{"compound": "bilayer of boron phosphide on WSSe (S-W-Se from the bottom) with its upper layer shifted 5/6 of the cell's long diagonal from AbA Ab stacking", "system": "sites lettered from the bottom, anions in capitals, strained to a common lattice, AbA Bc is at 1/3", "method": "r2SCAN+rVV10", "remark": "not checked against measurements", "energy vs. the AbA Bc stacking [meV per unit cell]": 40.32, "vdW gap d_vdW (atomic plane to atomic plane) [Å]": 3.761, "dipole potential step (upper vacuum relative to lower vacuum) [mV]": 786.6}